| Compound | Space group | System | Theory | Remark | Result |
|---|---|---|---|---|---|
| N on O's site in amorphous Ga-Zn oxide (Ga:Zn = 5:1) | - | at an O site originally bonded to Ga at 1.82 Å, Ga at 1.84 Å, Ga at 1.95 Å, Fermi level at the conduction band minimum, against ½N2 and ½O2 | r2SCAN meta-GGA | a learned potential made the glass; not checked against measurements, and a related check on crystals missed; one site in one model; may include the glass's own relaxation; includes a lasting rearrangement of the glass | formation energy at charge +1 4.70 eV |
| OH-covered a-SiO2 with 4.1 OH nm⁻² | - | reaction O-H* + O-Hf(C5H5)(NMe2)2* → (O)2Hf(C5H5)(NMe2)* + HNMe2 (later ligand exchange; following O-H* + HfCp(NMe2)3 → O-Hf(C5H5)(NMe2)2* + HNMe2; the grafted Hf is bonded to one O of the surface), cell cross-section 1.45 nm² parallel to the surface | transition-state theory on r2SCAN+rVV10 | this method missed its lab check on barriers; one patch of a glass that a learned potential made | log10 of k in 1/s for the activated step at a temperature of 100 °C 9.4; log10 of k in 1/s for the activated step at a temperature of 200 °C 10.1; log10 of k in 1/s for the activated step at a temperature of 300 °C 10.5; log10 of k in 1/s for the activated step at a temperature of 400 °C 10.9 |
| pristine Ru(0001) | - | surface Ru atom (bonded to 9 Ru, and to N and Al of the adsorbate; 0.1 Å above the adsorbate-free surface's top heavy atom; one of 3 alike) beside intact adsorbed Al(NMe2)3, surface concentration Γ = 0.99 nm⁻² | r2SCAN+rVV10 | - | d_min(Ru–Ru) 2.63 Å; upper end of the Ru–Ru bond-length range 2.89 Å; Ru–N bond length to the adsorbate 2.28 Å; Ru–Al bond length to the adsorbate 2.57 Å |
| gaseous ZrCl3(dmp) | - | name: trichloro(3-dimethylaminopropyl)zirconium | PBE0-D3(BJ)//ωB97X-D3(BJ) | not checked against measurements | vertical IE 8.95 eV; adiabatic ionization energy 7.78 eV; vertical first electron affinity 0.36 eV; adiabatic electron affinity Eea 0.80 eV; anion VDE 1.18 eV |
| baddeleyite (ZrO2) | - | Ta interstitial defect, growth conditions chosen to minimise the dopant's formation energy, Ta chemical potential 0 eV referenced to the element | r2SCAN with HSE06 band edges | a lower state may be missing; not checked against measurements | ΔEf(q = +3) with the Fermi energy at the VBM -6.23 eV; ΔEf(q = +2) with the Fermi energy at the VBM -2.92 eV; ΔEf(q = +1) with the Fermi energy at the VBM 1.07 eV |
| gaseous BCl2(OtBu) | - | - | PBE0-D3(BJ) | - | permanent electric dipole moment 3.06 D; E_HOMO -8.60 eV; theoretical HOMO/LUMO gap, ΔEH-L 8.29 eV; zero-point vibrational energy (ZPVE) 350.5 kJ/mol; standard-state entropy at 298 K 404 J/(mol K); ω of the strongest IR band (harmonic) 1425 cm⁻¹ |
| dissociative ionization of gaseous GeCl2I2 into GeClI2 + Cl⁺ + 2 e⁻ by electron impact | - | - | B2GP-PLYP-D3(BJ)//ωB97X-D3(BJ) | not checked against measurements | thermochemical reaction threshold ΔE(0 K) 16.44 eV |
| an adlayer of NH3 on Rh(111) | - | 1.01 nm² cell | rev-vdW-DF2 | - | electron work function at a surface coverage of 4.0 nm⁻² 2.79 eV; Bader net charge per adsorbed species (mean) at 4.0/nm² 0.10 e; electron work function at a surface coverage of 5.0 nm⁻² 2.60 eV; Bader net charge per adsorbed species (mean) at 5.0/nm² 0.07 e; electron work function at a surface coverage of 6.0 nm⁻² 2.46 eV; Bader net charge per adsorbed species (mean) at 6.0/nm² 0.04 e |
| an extra Cu atom in amorphous SiO2 | - | Fermi level at mid-gap | DD-PBE0 on r2SCAN geometries | not checked against measurements; a learned potential made the glass | charge state with the lowest formation energy 1 e |
| amorphous oxide with a metal composition of In:Ga:Zn = 1:3:2 | - | 12 In atoms, defect-free quenched configuration #3 | LAK on r2SCAN geometries | such values missed their lab check, which had only other elements; a learned potential made the glass | mean absolute ¹¹⁵In quadrupolar coupling constant C_Q over all sites 175 MHz; mean absolute value of C_Q (e²qQ/h) for ¹¹⁵In in the 6 InO5 polyhedra 193 MHz; mean absolute value of C_Q (e²qQ/h) for ¹¹⁵In in the 6 InO6 polyhedra 156 MHz |
| bixbyite In2O3 | Ia-3 | complex of F at the O position and a F interstitial defect, charge +1, spin 1/2, about C1 symmetry, nucleus: F with 3 In at 2.12 to 2.28 Å and 1 F at 2.41 Å, part of the defect, 4.31 Å from the atom with the most spin | PBEsol on HSE06 geometries | - | spin density integrated over the atom's Voronoi cell 0.000 electrons |
| elementary step CHCHO* + * → C2H2* + O* on Mo(111) | - | - | RPBE//rev-vdW-DF2 | not checked against measurements | energy of reaction with all species adsorbed separately -0.73 eV |
| gas-phase reaction Ru(C2H5)Cp(CO)2 + Si(OH)(NH2)3 → Ru(OSi(NH2)3)(C2H5)(CO)2 + CpH | - | second reactant: a molecular model of a silanol on nitride; surface modeled: silicon nitride | r2SCAN-D4//ωB97X-D3(BJ) | not checked against measurements; the new group bends back onto the metal, which a surface may not allow | H(products) − H(reactants) at 298 K 76.8 kJ/mol |
| centrosymmetric orthorhombic (Pbcn) Hf0.5Zr0.5O2 with Ge dopants on 3.12% of the metal sites | - | σ = 0, single SQS configuration, Zr16Hf15GeO64 | r2SCAN+rVV10 | not checked against measurements | shortest pseudocubic lattice parameter 4.944 Å; length of the middle pseudocubic axis 5.184 Å; max(apc, bpc, cpc) 5.662 Å |
| the gas-phase dissociation YH2⁻ → YH⁻ + H | - | - | ωB97M-V//ωB97X-D3(BJ) | not checked against measurements | energy of dissociation at 0 K 3.20 eV |
| gaseous SnCl2(C2H4) | - | name: dichloro(ethylene)tin | ωB97X-D3(BJ) | - | Sn partial atomic charge (Hirshfeld) 0.41 e; Hirshfeld net atomic charge on each chlorine -0.26 e; stockholder (Hirshfeld) charge on the coordinated ethene 0.12 e |
| polar orthorhombic (Pca21) ZrO2 with Nd on 6.25% of the cation sites and compensating vacancies on 1.56% of the O sites | - | stress-free, one quasi-random Zr30Nd2O63 cell | DFT-LDA | not checked against measurements; 4f levels left out | theoretical energy band gap (counting any defect levels) 3.30 eV |
| monoclinic Ga2O3 | C2/m | β-Ga2O3 type, a > c > b, monoclinic angle 104°, [100] tension, other stress components relaxed | DFT (PBEsol) | the same calculation in r2SCAN missed its lab check | ideal strength in tension (first peak of the true stress vs. strain curve) 11.4 GPa |
| the gas-phase dissociative electron attachment e⁻ + AlMe2(NHMe) → AlMe(NHMe)⁻ + CH3 | - | - | ωB97M-V//ωB97X-D3(BJ) | not checked against measurements | thermochemical reaction threshold ΔE(0 K) 2.65 eV |
| amorphous In-Ga-Zn oxide (In:Ga:Zn = 1:3:6) | - | O atom (bonded to 1 Ga and 3 Zn; 2.81 Å from the defect) at an O vacancy (charge 0; the missing O was bonded to 1 Ga and 2 Zn; nearest metals Ga at 1.5 Å, Zn at 1.6 Å, Zn at 2.6 Å, Ga at 2.9 Å and Zn at 3.7 Å) | r2SCAN meta-GGA | not checked against measurements; a learned potential made the glass; includes a lasting rearrangement of the glass; with the core hole its sign may differ | initial-state contribution to the O 1s binding energy shift from the average over O atoms in the defect-free film 0.06 eV; initial-state O 1s core-level binding energy shift relative to the same atom in the defect-free structure -0.18 eV |
| transition state of the gas-phase abstraction Ir(MeCp)(cod) + CH3 → Ir(cyclo[C(CH2)CHCHCHCH])(cod) + CH4 | - | doublet path; cod: 1,5-cyclooctadiene | ωB97X-D3(BJ) | - | breaking C–H bond length 1.30 Å; C–H Mayer BO (bond being broken) 0.55; C···H separation in the nascent bond 1.39 Å; Mayer bond order of the developing carbon–hydrogen bond 0.50 |
| 5-layer stack of MoS2 in AbA BcB CaC BcB AbA stacking | - | stacking sequence read from the bottom up, capital letters denote anions | rev-vdW-DF2 | not checked against measurements | atom-averaged electrostatic potential of layer 2 minus that of layer 1 (counting from the bottom) -52.8 mV; atom-averaged electrostatic potential of layer 3 minus that of layer 2 (counting from the bottom) -61.3 mV; atom-averaged electrostatic potential of layer 4 minus that of layer 3 (counting from the bottom) 61.3 mV; atom-averaged electrostatic potential of layer 5 minus that of layer 4 (counting from the bottom) 52.8 mV |
| Si(001)-(2×1) with all other surface sites capped by H | - | reaction SiHCl(g) → SiHCl* (addition to dangling bonds; the Si atom bridges the two sites) at the two atoms of one dimer (bare Ge and bare Ge), cell cross-section 2.36 nm² parallel to the surface | r2SCAN+rVV10 | not checked against measurements; one of the step's bonds has already formed | adsorption energy before reaction (negative if bound) -1.98 eV |
| N3≡Ga• dangling bond near the SiO2/GaN polar-face interfaces | - | depth 0.7 Å in the GaN, Ga-polar (0001) face against SiO2, interface 1 | r2SCAN meta-GGA | one site in one model; shallow levels aren't counted | equilibrium trap charge state with the Fermi level at Ev of GaN 1 e; stable defect charge state at EF = EC of GaN 0.00 e |
| polar orthorhombic (Pca21) ZrO2 with Ba on 6.25% of the cation sites and compensating vacancies on 3.12% of the O sites | - | (001) film at -2% biaxial strain, one quasi-random Zr30Ba2O62 cell, single domain, axis 1 the long one and 3 along the polarization as counted from fluorite | DFT-LDA | not checked against measurements; functionals disagree widely | piezoelectric constant e33 -1.48 C/m2 |
| 180° domain boundary on (11-20) in wurtzite Al0.583Mg0.208Ti0.208N | - | armchair IDB, one random alloy configuration, 240 sites | HSE06 on r2SCAN+rVV10 geometries | not checked against measurements | domain wall energy 214 mJ/m²; mean Eb for domain wall motion by one step, wall kept flat 202 mJ/m² |
| Si on Ti's site in a stack of monoclinic HfO2(001) between Ti3AlC(001) electrodes | - | in the electrode's outer plane at interface 1, at a site bonded to 4 Al + 1 C + 1 O, 7.5×10¹³ per cm² | r2SCAN meta-GGA | one site in one model; includes another atom's leaving its site; far spins add noise; not checked against measurements | defect formation energy (DFE) at the electrode EF for Si and Ti(hcp) reservoirs 1.66 eV |
| gas-phase reaction LaCl2(NHMe) → LaCl2 + NHMe | - | - | a collision-limit estimate on ωB97M-V//PBE0-D3(BJ) | not checked against measurements | common logarithm of an upper bound on the high-pressure-limit rate constant in s⁻¹ at 200 °C -25.2; common logarithm of an upper bound on the high-pressure-limit rate constant in s⁻¹ at 300 °C -17.6; common logarithm of an upper bound on the high-pressure-limit rate constant in s⁻¹ at 400 °C -12.2 |
| a free-standing (112) film of 4 cation layers cut from anatase (I41/amd) TiO2 | - | bare | one-shot HSE06 on r2SCAN+rVV10 orbitals and geometries | not checked against measurements; the k-mesh can miss a band edge | average ionization potential of the two surfaces 8.92 eV |
| am-HfO2 with a surface OH concentration of 6.7 per nm² | - | intact adsorbed N2O, surface concentration Γ = 0.84 nm⁻² | r2SCAN on r2SCAN+rVV10 geometries | one small patch, and a learned potential made the glass | ΔE_vac (adsorbate-covered minus adsorbate-free surface) -0.05 eV |
| parallel bilayer of HfS2 on ZrS2 midway between AbC AbC and AbC BcA stacking | - | site letters run upward, cations lowercase and anions uppercase, layers constrained to equal in-plane lattice constants | rev-vdW-DF2 | not checked against measurements | electrostatic potential difference (vacuum above minus vacuum below) 28.5 mV |
| tetragonal HfSiSe | P4/nmm | relaxed using the r2SCAN functional | PBEsol + Boltzmann transport with a constant relaxation time | the same calculation in r2SCAN missed its lab check on Hall coefficients for a constant mean free path; so anisotropic that a polycrystal's value can lie far from the mean | low-field Hall coefficient R0 for H ∥ a at T = 295 K -15.5 ×10⁻¹⁰ m³/C; low-field ordinary RH (295 K, H ∥ c) 3.35 ×10⁻¹⁰ m³/C; direction-averaged ordinary low-field Hall coefficient RH at 295 K (negative for electrons) -9.22 ×10⁻¹⁰ m³/C |